Sc2Ni2SnTe in P-4m2; r²SCAN+rVV10; volume: 18.6 Å3/atom
zinc beryllium telluride (ZnBe4Te5) in I-4, (1 2 0) facet; r²SCAN+rVV10; specific surface energy: 0.55 J/m2
ordered Sn0.75Ge0.25 in Cc; DFT-PBEsol; G-modulus: 26 GPa; tensile modulus: 66 GPa
CuGaSi2As4 in I-4; DFT-HSE06; calculated E_g (direct): 1.32 eV
cobalt aluminum oxide (CoAlO3) in R-3, temperature: 300; Boltzmann equation in PET-MAD, on a structure that the potential relaxed and DFT didn't; wave-like tunneling fraction of κ_L at 300 K from the Boltzmann transport equation with a machine learning potential: 0.70 %; MLIP-BTE ratio of four-phonon to total scattering for heat-conducting modes at T = 300 K: 2.4 %; thermal-conductivity-weighted median phonon mean free path at 300 K from the BTE with a machine-learning interatomic potential: 64.8 nm; a-axis lattice thermal conductivity at 300 K (BTE, machine-learned potential): 36.12 W m-1 K-1; b-axis lattice thermal conductivity at 300 K (machine-learned interatomic potential, phonon BTE): 36.12 W m-1 K-1; κ_L,c(300 K) from MLIP + phonon BTE: 34.14 W m-1 K-1
vanadium dioxyfluoride in Cc; DFT-r2SCAN; total magnetic moment per atom: 0.00 μ_B/atom
ordered Hf0.5Zr0.5N in I41/amd; linear response in r²SCAN; electron-phonon coupling constant: 0.86
scandium selenide (Sc3Se4) in Cmmm; DFT-r2SCAN; r2SCAN resistivity of a square wire of width 8 nm at 300 K, including any spin-orbit correction: 48.1 μΩ·cm; Drude relaxation time at 300 K (r2SCAN, with any spin-orbit correction): 14.8 fs; phonon-limited resistivity at 77 K from the Ziman formula (r2SCAN, including any spin-orbit correction): 3.59 μΩ·cm; plasma frequency (r2SCAN, with any SOC correction): 3.40 eV; d ln ρ_e-ph/dT at T = 300 K (r2SCAN, SOC-corrected where applicable): 0.373 % per K; electrical resistivity anisotropy ratio (max/min): 1.12
TbCuGeH2 in P63/mmc; DFT-r2SCAN (remark: 4f moments left out); total magnetic moment per atom: 0.00 μ_B/atom
cadmium beryllium telluride (Cd4BeTe5) in I-4; a model fitted to full electron-phonon transport (PBEsol, on bands fitted to HSE06's, with spin-orbit coupling); peak thermoelectric power factor for electron doping: 8 μW/(cm K²)
Ba6Sr3Pb3Cu6Sn6Sb2S32 in R3, temperature: 300; DFT-r2SCAN; c-axis lattice thermal conductivity at 300 K from the Boltzmann transport equation with r2SCAN: 0.45 W m-1 K-1
cesium nickel oxide (Cs3NiO3) in P21/c; r²SCAN+U; G-modulus: 11 GPa; tensile modulus: 30 GPa